Simulation summary

PET-MAD-S 1.6 (machine-learned potential) gives InAl₃Sb₃As (#156) (+2% (112̄0) biaxial strain) a volume of 29.8 Å³/atom.
DFT-LDA predicts that Mn₂RhAuSb₂ (#115) has a volume of 19.0 Å³/atom.
N12 predicts that In₄Al₂NAs₅ (#156) (-1% (0001) biaxial strain) has a volume of 23.4 Å³/atom.
GGA-PBEsol gives Sr₄WSnO₈ (#123) (uniaxial [100] strain of +4.5%) a volume of 14.7 Å³/atom.